Calculations on a surface O atom (bonded to H and Si, and to V of the adsorbate; level with the adsorbate-free surface's top heavy atom) beside the adsorbed product of the step O-VCl3* + H2O + H2O → O-VCl2(OH)* + HCl + H2O (earlier: VCl4 binds at O-H and loses Cl as HCl) on (101) face of alpha-cristobalite SiO$_2$ carrying 4.9 hydroxyls per square nanometre as single silanols (coverage 0.61 per nm²) with PBEsol ΔSCF on r2SCAN+rVV10 geometries (remark: its lab check passed, but had no case like this; the product may have lower forms) yield an E$_B$(O 1s) (adsorbate-free surface E$_{vac}$ = 0, calibrated to one experimental line) of 539.27 eV and an O 1s relative binding energy (substrate line set to zero) of 1.33 eV.
With HSE06 ΔSCF on r2SCAN+rVV10 geometries, we obtain for an O atom (bonded to C, and to Hf of the surface) of intact adsorbed Mo(CO)6 on bare (001) surface of monoclinic HfO$_2$ (coverage 0.95 per nm²) (remark: its lab check passed, but had no case like this; the surface is metastable, as it has a lower form; a bond of the surface opens) an E$_B$(O 1s) (adsorbate-free surface E$_{vac}$ = 0, calibrated to one experimental line) of 538.48 eV and an O 1s relative binding energy (substrate line set to zero) of 2.44 eV.